DFT results

Crystal & Space group & Method & Remark & Relative energy vs. the I4/m polymorph [meV/atom] \\
\hline
lead zirconate & P4mm & SCAN & doubtful: it includes the strain energy of another functional's geometry & -55.14 \\